Relaxed structures from a DFT study of these cases, among others:
- the reaction 1/2 N2(g) → N(surface) on initially bare Cu(100), after adsorbing 1.0 N per nm²
- the reaction N(g) → N(surface) on initially bare Cu(100), after adsorbing 1.0 N per nm²
- the reaction NH3(g) → N(surface) + 3/2 H2(g) on initially bare Cu(100), after adsorbing 1.0 N per nm²
- the removal of one surface atom as Cu(g) on initially bare Cu(100), after adsorbing 1.0 N per nm²
- the removal of one surface atom as Cu(g) on bare Cu(100)
- the reaction 1/2 N2(g) → N(surface) on initially bare Cu(100), after adsorbing 3.9 N per nm²
- the reaction N(g) → N(surface) on initially bare Cu(100), after adsorbing 3.9 N per nm²
- the reaction NH3(g) → N(surface) + 3/2 H2(g) on initially bare Cu(100), after adsorbing 3.9 N per nm²

They can include metastable forms and reference structures, such as a clean host or a free molecule. Learned potentials proposed many of the starting structures, and made any amorphous part.

The surface at one coverage (Cu80N), relaxed in r2SCAN+rVV10 with the first 32 atoms held:
81
Lattice="10.07 0 0 0 10.07 0 0 0 27" pbc="T T F"
Cu 1.259 1.259 2
Cu 3.776 1.259 2
Cu 6.294 1.259 2
Cu 8.811 1.259 2
Cu 1.259 3.776 2
Cu 3.776 3.776 2
Cu 6.294 3.776 2
Cu 8.811 3.776 2
Cu 1.259 6.294 2
Cu 3.776 6.294 2
Cu 6.294 6.294 2
Cu 8.811 6.294 2
Cu 1.259 8.811 2
Cu 3.776 8.811 2
Cu 6.294 8.811 2
Cu 8.811 8.811 2
Cu 0 0 3.78
Cu 2.518 0 3.78
Cu 5.035 0 3.78
Cu 7.552 0 3.78
Cu 0 2.518 3.78
Cu 2.518 2.518 3.78
Cu 5.035 2.518 3.78
Cu 7.552 2.518 3.78
Cu 0 5.035 3.78
Cu 2.518 5.035 3.78
Cu 5.035 5.035 3.78
Cu 7.552 5.035 3.78
Cu 0 7.552 3.78
Cu 2.518 7.552 3.78
Cu 5.035 7.552 3.78
Cu 7.552 7.552 3.78
Cu 1.257 1.261 5.566
Cu 3.775 1.254 5.564
Cu 6.295 1.254 5.564
Cu 8.814 1.261 5.566
Cu 1.257 3.774 5.567
Cu 3.775 3.78 5.564
Cu 6.295 3.78 5.564
Cu 8.814 3.774 5.566
Cu 1.263 6.292 5.564
Cu 3.778 6.295 5.566
Cu 6.292 6.295 5.567
Cu 8.807 6.292 5.564
Cu 1.263 8.812 5.564
Cu 3.778 8.809 5.567
Cu 6.293 8.809 5.566
Cu 8.807 8.812 5.564
Cu 0 0.003 7.346
Cu 2.514 2.517 7.346
Cu 5.035 2.517 7.343
Cu 7.556 2.517 7.345
Cu 0 5.031 7.346
Cu 0 7.552 7.343
Cu 5.035 0.001 7.355
Cu 0.001 2.517 7.366
Cu 2.521 5.038 7.361
Cu 5.035 5.032 7.355
Cu 7.55 5.037 7.361
Cu 2.516 7.552 7.355
Cu 5.035 7.552 7.356
Cu 7.555 7.552 7.355
Cu 2.521 10.066 7.361
Cu 7.55 10.066 7.361
Cu 1.264 1.253 9.084
Cu 3.77 1.274 9.077
Cu 6.3 1.274 9.077
Cu 8.806 1.253 9.084
Cu 1.264 3.781 9.085
Cu 3.77 3.76 9.077
Cu 6.3 3.76 9.077
Cu 8.807 3.781 9.084
Cu 1.243 6.287 9.077
Cu 8.827 6.287 9.077
Cu 1.243 8.817 9.077
Cu 8.828 8.817 9.077
Cu 3.723 6.24 9.163
Cu 6.347 6.24 9.162
Cu 3.723 8.864 9.162
Cu 6.347 8.864 9.162
N 5.035 7.552 9.524

The surface at one coverage (Cu80N4), relaxed in r2SCAN+rVV10 with the first 32 atoms held:
84
Lattice="10.07 0 0 0 10.07 0 0 0 27" pbc="T T F"
Cu 1.259 1.259 2
Cu 3.776 1.259 2
Cu 6.294 1.259 2
Cu 8.811 1.259 2
Cu 1.259 3.776 2
Cu 3.776 3.776 2
Cu 6.294 3.776 2
Cu 8.811 3.776 2
Cu 1.259 6.294 2
Cu 3.776 6.294 2
Cu 6.294 6.294 2
Cu 8.811 6.294 2
Cu 1.259 8.811 2
Cu 3.776 8.811 2
Cu 6.294 8.811 2
Cu 8.811 8.811 2
Cu 0 0 3.78
Cu 2.518 0 3.78
Cu 5.035 0 3.78
Cu 7.552 0 3.78
Cu 0 2.518 3.78
Cu 2.518 2.518 3.78
Cu 5.035 2.518 3.78
Cu 7.552 2.518 3.78
Cu 0 5.035 3.78
Cu 2.518 5.035 3.78
Cu 5.035 5.035 3.78
Cu 7.552 5.035 3.78
Cu 0 7.552 3.78
Cu 2.518 7.552 3.78
Cu 5.035 7.552 3.78
Cu 7.552 7.552 3.78
Cu 3.769 1.249 5.563
Cu 6.301 1.249 5.563
Cu 1.254 1.253 5.565
Cu 8.816 1.252 5.565
Cu 1.266 3.786 5.563
Cu 3.781 3.782 5.565
Cu 6.289 3.782 5.565
Cu 8.804 3.786 5.563
Cu 1.265 6.314 5.572
Cu 3.786 6.285 5.577
Cu 6.284 6.285 5.578
Cu 8.805 6.314 5.572
Cu 1.249 8.82 5.577
Cu 3.77 8.79 5.572
Cu 6.3 8.79 5.572
Cu 8.821 8.82 5.578
Cu 2.509 0.001 7.35
Cu 7.56 0.001 7.35
Cu 0 2.549 7.318
Cu 2.518 2.518 7.344
Cu 5.035 2.485 7.318
Cu 7.552 2.517 7.344
Cu 2.526 5.034 7.35
Cu 7.545 5.033 7.35
Cu 0 5.07 7.339
Cu 5.035 10.035 7.339
Cu 0 0.034 7.404
Cu 5.035 5.001 7.403
Cu 5.035 7.511 7.379
Cu 0 7.594 7.379
Cu 2.518 7.552 7.378
Cu 7.553 7.552 7.378
Cu 3.812 1.193 9.069
Cu 6.258 1.193 9.069
Cu 1.223 3.842 9.069
Cu 8.847 3.841 9.069
Cu 1.353 1.442 9.186
Cu 8.716 1.442 9.186
Cu 3.682 3.594 9.186
Cu 6.388 3.593 9.186
Cu 1.191 6.263 9.152
Cu 8.879 6.263 9.152
Cu 3.844 8.841 9.152
Cu 6.226 8.841 9.152
Cu 3.756 6.199 9.366
Cu 6.316 6.198 9.366
Cu 1.28 8.906 9.366
Cu 8.79 8.907 9.366
N 0 0.17 9.497
N 5.035 4.865 9.498
N 2.517 7.552 9.499
N 7.553 7.552 9.496

The surface at one coverage (Cu80N8), relaxed in r2SCAN+rVV10 with the first 32 atoms held:
88
Lattice="10.07 0 0 0 10.07 0 0 0 27" pbc="T T F"
Cu 1.259 1.259 2
Cu 3.776 1.259 2
Cu 6.294 1.259 2
Cu 8.811 1.259 2
Cu 1.259 3.776 2
Cu 3.776 3.776 2
Cu 6.294 3.776 2
Cu 8.811 3.776 2
Cu 1.259 6.294 2
Cu 3.776 6.294 2
Cu 6.294 6.294 2
Cu 8.811 6.294 2
Cu 1.259 8.811 2
Cu 3.776 8.811 2
Cu 6.294 8.811 2
Cu 8.811 8.811 2
Cu 0 0 3.78
Cu 2.518 0 3.78
Cu 5.035 0 3.78
Cu 7.552 0 3.78
Cu 0 2.518 3.78
Cu 2.518 2.518 3.78
Cu 5.035 2.518 3.78
Cu 7.552 2.518 3.78
Cu 0 5.035 3.78
Cu 2.518 5.035 3.78
Cu 5.035 5.035 3.78
Cu 7.552 5.035 3.78
Cu 0 7.552 3.78
Cu 2.518 7.552 3.78
Cu 5.035 7.552 3.78
Cu 7.552 7.552 3.78
Cu 1.256 1.262 5.568
Cu 3.78 1.262 5.568
Cu 6.291 1.262 5.568
Cu 8.815 1.262 5.568
Cu 1.255 3.773 5.568
Cu 3.779 3.773 5.568
Cu 6.29 3.773 5.568
Cu 8.814 3.773 5.568
Cu 1.255 6.297 5.568
Cu 3.78 6.297 5.568
Cu 6.29 6.297 5.568
Cu 8.815 6.297 5.568
Cu 1.255 8.808 5.568
Cu 3.779 8.808 5.568
Cu 6.29 8.808 5.568
Cu 8.815 8.808 5.568
Cu 2.518 0 7.324
Cu 7.552 0 7.324
Cu 2.518 5.035 7.324
Cu 7.552 5.035 7.324
Cu 0 0 7.372
Cu 5.035 0 7.372
Cu 0 2.517 7.362
Cu 2.518 2.517 7.372
Cu 5.035 2.517 7.361
Cu 7.552 2.518 7.372
Cu 0 5.035 7.372
Cu 5.035 5.035 7.372
Cu 0 7.552 7.362
Cu 2.517 7.552 7.372
Cu 5.035 7.552 7.362
Cu 7.553 7.553 7.372
N 2.518 0 9.329
N 7.552 0 9.329
Cu 1.246 1.272 9.3
Cu 3.789 1.272 9.305
Cu 6.28 1.272 9.301
Cu 8.824 1.272 9.304
Cu 1.246 3.763 9.304
Cu 3.79 3.763 9.301
Cu 6.281 3.763 9.305
Cu 8.824 3.763 9.3
N 2.518 5.035 9.329
N 7.552 5.035 9.329
Cu 1.245 6.307 9.301
Cu 3.789 6.307 9.304
Cu 6.28 6.307 9.3
Cu 8.824 6.307 9.305
Cu 1.246 8.798 9.305
Cu 3.789 8.798 9.3
Cu 6.281 8.798 9.304
Cu 8.825 8.798 9.301
N 0 2.517 9.684
N 5.035 2.517 9.687
N 0 7.552 9.686
N 5.035 7.552 9.684

The surface at one coverage (Cu80N12), relaxed in r2SCAN+rVV10 with the first 32 atoms held:
92
Lattice="10.07 0 0 0 10.07 0 0 0 27" pbc="T T F"
Cu 1.259 1.259 2
Cu 3.776 1.259 2
Cu 6.294 1.259 2
Cu 8.811 1.259 2
Cu 1.259 3.776 2
Cu 3.776 3.776 2
Cu 6.294 3.776 2
Cu 8.811 3.776 2
Cu 1.259 6.294 2
Cu 3.776 6.294 2
Cu 6.294 6.294 2
Cu 8.811 6.294 2
Cu 1.259 8.811 2
Cu 3.776 8.811 2
Cu 6.294 8.811 2
Cu 8.811 8.811 2
Cu 0 0 3.78
Cu 2.518 0 3.78
Cu 5.035 0 3.78
Cu 7.552 0 3.78
Cu 0 2.518 3.78
Cu 2.518 2.518 3.78
Cu 5.035 2.518 3.78
Cu 7.552 2.518 3.78
Cu 0 5.035 3.78
Cu 2.518 5.035 3.78
Cu 5.035 5.035 3.78
Cu 7.552 5.035 3.78
Cu 0 7.552 3.78
Cu 2.518 7.552 3.78
Cu 5.035 7.552 3.78
Cu 7.552 7.552 3.78
N 4.966 0 5.739
Cu 8.957 1.184 5.682
Cu 1.259 1.26 5.667
Cu 3.624 1.338 5.692
Cu 6.291 1.261 5.721
Cu 3.624 3.697 5.692
Cu 1.259 3.775 5.667
Cu 6.291 3.774 5.721
Cu 8.957 3.851 5.682
N 4.966 5.035 5.739
Cu 8.956 6.218 5.683
Cu 1.259 6.295 5.667
Cu 6.291 6.296 5.721
Cu 3.624 6.372 5.693
Cu 3.624 8.732 5.693
Cu 1.259 8.81 5.667
Cu 6.291 8.809 5.721
Cu 8.956 8.887 5.683
N 7.618 2.517 5.767
N 7.618 7.552 5.766
Cu 0.05 0 7.543
Cu 0.05 5.035 7.543
Cu 2.479 0 7.591
Cu 4.996 0 7.642
Cu 7.61 0.001 7.599
Cu 0.049 2.518 7.571
Cu 2.468 2.517 7.572
Cu 4.936 2.517 7.628
Cu 2.479 5.035 7.591
Cu 4.996 5.035 7.642
Cu 7.61 5.034 7.599
Cu 0.05 7.553 7.569
Cu 2.468 7.552 7.572
Cu 4.936 7.552 7.627
Cu 7.56 2.517 7.681
Cu 7.561 7.552 7.68
Cu 6.284 1.259 9.519
Cu 8.822 1.258 9.509
Cu 6.284 3.776 9.519
Cu 8.822 3.777 9.509
Cu 6.283 6.294 9.518
Cu 8.822 6.292 9.507
Cu 6.283 8.811 9.518
Cu 8.822 8.813 9.507
N 0.026 0 9.572
N 5 0 9.576
Cu 1.278 1.283 9.585
Cu 3.732 1.284 9.583
Cu 1.278 3.752 9.584
Cu 3.732 3.751 9.583
N 0.026 5.035 9.572
N 5 5.035 9.576
Cu 1.278 6.318 9.582
Cu 3.732 6.318 9.581
Cu 1.278 8.787 9.582
Cu 3.732 8.787 9.581
N 7.555 2.517 9.722
N 7.555 7.552 9.718
N 2.501 2.517 10.059
N 2.501 7.552 10.055

The surface at one coverage (Cu80N16), relaxed in r2SCAN+rVV10 with the first 32 atoms held:
96
Lattice="10.07 0 0 0 10.07 0 0 0 27" pbc="T T F"
Cu 1.259 1.259 2
Cu 3.776 1.259 2
Cu 6.294 1.259 2
Cu 8.811 1.259 2
Cu 1.259 3.776 2
Cu 3.776 3.776 2
Cu 6.294 3.776 2
Cu 8.811 3.776 2
Cu 1.259 6.294 2
Cu 3.776 6.294 2
Cu 6.294 6.294 2
Cu 8.811 6.294 2
Cu 1.259 8.811 2
Cu 3.776 8.811 2
Cu 6.294 8.811 2
Cu 8.811 8.811 2
Cu 0 0 3.78
Cu 2.518 0 3.78
Cu 5.035 0 3.78
Cu 7.552 0 3.78
Cu 0 2.518 3.78
Cu 2.518 2.518 3.78
Cu 5.035 2.518 3.78
Cu 7.552 2.518 3.78
Cu 0 5.035 3.78
Cu 2.518 5.035 3.78
Cu 5.035 5.035 3.78
Cu 7.552 5.035 3.78
Cu 0 7.552 3.78
Cu 2.518 7.552 3.78
Cu 5.035 7.552 3.78
Cu 7.552 7.552 3.78
Cu 1.259 1.259 5.483
Cu 8.811 3.776 5.483
Cu 6.294 6.294 5.483
Cu 3.776 8.811 5.483
Cu 3.783 1.266 5.592
Cu 6.294 1.258 5.623
Cu 8.805 1.252 5.592
Cu 1.265 3.783 5.592
Cu 3.776 3.777 5.623
Cu 6.287 3.769 5.592
Cu 1.259 6.293 5.622
Cu 3.77 6.287 5.592
Cu 8.818 6.301 5.591
Cu 1.252 8.804 5.591
Cu 6.3 8.818 5.592
Cu 8.811 8.812 5.622
Cu 0.126 0.126 7.391
Cu 2.391 2.392 7.391
Cu 7.678 2.643 7.391
Cu 9.944 4.909 7.391
Cu 5.161 5.161 7.391
Cu 7.426 7.426 7.391
Cu 2.644 7.678 7.391
Cu 4.909 9.944 7.391
N 3.67 1.153 7.578
N 8.917 1.365 7.579
N 1.153 3.67 7.579
N 6.4 3.882 7.578
N 8.706 6.188 7.578
N 3.882 6.4 7.579
N 6.188 8.705 7.579
N 1.364 8.917 7.578
Cu 7.552 0 7.8
Cu 5.035 2.518 7.799
Cu 2.517 5.035 7.8
Cu 0 7.553 7.8
Cu 2.517 -0.001 8.716
Cu 0 2.518 8.717
Cu 7.553 5.036 8.716
Cu 5.035 7.552 8.717
N 7.552 0 9.902
Cu 6.294 1.259 9.949
N 5.035 2.518 9.901
Cu 3.776 3.776 9.949
N 2.518 5.035 9.902
Cu 1.259 6.294 9.949
N 0 7.553 9.903
Cu 8.811 8.811 9.949
Cu 8.785 1.232 10.518
Cu 3.803 1.285 10.514
Cu 1.285 3.804 10.518
Cu 6.267 3.75 10.514
Cu 3.749 6.267 10.518
Cu 8.838 6.321 10.519
Cu 1.232 8.784 10.519
Cu 6.321 8.838 10.518
N 2.518 0 10.804
N 0 2.518 10.805
N 7.552 5.035 10.804
N 5.035 7.553 10.805
Cu 1.259 1.259 10.871
Cu 8.811 3.776 10.871
Cu 6.294 6.294 10.871
Cu 3.776 8.811 10.871

The surface at one coverage (Cu80N16), relaxed in r2SCAN+rVV10 with the first 32 atoms held:
96
Lattice="10.07 0 0 0 10.07 0 0 0 27" pbc="T T F"
Cu 1.259 1.259 2
Cu 3.776 1.259 2
Cu 6.294 1.259 2
Cu 8.811 1.259 2
Cu 1.259 3.776 2
Cu 3.776 3.776 2
Cu 6.294 3.776 2
Cu 8.811 3.776 2
Cu 1.259 6.294 2
Cu 3.776 6.294 2
Cu 6.294 6.294 2
Cu 8.811 6.294 2
Cu 1.259 8.811 2
Cu 3.776 8.811 2
Cu 6.294 8.811 2
Cu 8.811 8.811 2
Cu 0 0 3.78
Cu 2.518 0 3.78
Cu 5.035 0 3.78
Cu 7.552 0 3.78
Cu 0 2.518 3.78
Cu 2.518 2.518 3.78
Cu 5.035 2.518 3.78
Cu 7.552 2.518 3.78
Cu 0 5.035 3.78
Cu 2.518 5.035 3.78
Cu 5.035 5.035 3.78
Cu 7.552 5.035 3.78
Cu 0 7.552 3.78
Cu 2.518 7.552 3.78
Cu 5.035 7.552 3.78
Cu 7.552 7.552 3.78
Cu 1.259 1.259 5.483
Cu 8.811 3.776 5.483
Cu 6.294 6.293 5.483
Cu 3.776 8.812 5.483
Cu 3.783 1.265 5.592
Cu 6.294 1.259 5.623
Cu 8.805 1.252 5.592
Cu 1.265 3.783 5.592
Cu 3.776 3.776 5.622
Cu 6.287 3.769 5.592
Cu 1.259 6.294 5.622
Cu 3.77 6.288 5.592
Cu 8.818 6.301 5.592
Cu 1.252 8.805 5.592
Cu 6.3 8.817 5.591
Cu 8.811 8.811 5.623
Cu 0.126 0.126 7.391
Cu 2.391 2.391 7.391
Cu 7.679 2.644 7.391
Cu 9.944 4.909 7.391
Cu 5.162 5.162 7.391
Cu 7.426 7.426 7.391
Cu 2.644 7.679 7.391
Cu 4.908 9.943 7.391
N 3.671 1.153 7.579
N 8.917 1.364 7.578
N 1.153 3.67 7.579
N 6.4 3.882 7.579
N 8.706 6.188 7.579
N 3.882 6.399 7.579
N 6.188 8.705 7.578
N 1.365 8.917 7.579
Cu 7.552 0 7.799
Cu 5.035 2.518 7.799
Cu 2.517 5.035 7.8
Cu 0.001 7.552 7.799
Cu 2.518 0 8.717
Cu 0 2.518 8.717
Cu 7.552 5.035 8.717
Cu 5.036 7.553 8.717
N 7.552 0 9.902
Cu 6.294 1.259 9.942
N 5.035 2.518 9.904
Cu 3.776 3.777 9.95
N 2.518 5.035 9.903
Cu 1.259 6.294 9.95
N 0 7.552 9.903
Cu 8.812 8.811 9.943
Cu 8.784 1.232 10.517
Cu 3.804 1.285 10.519
Cu 6.268 3.749 10.519
Cu 1.286 3.803 10.518
Cu 3.75 6.268 10.517
Cu 8.838 6.321 10.518
Cu 1.231 8.785 10.518
Cu 6.321 8.839 10.517
N 2.518 0 10.805
N 0 2.517 10.805
N 7.553 5.035 10.805
N 5.035 7.553 10.806
Cu 1.259 1.259 10.871
Cu 8.811 3.776 10.871
Cu 6.294 6.294 10.871
Cu 3.777 8.812 10.871
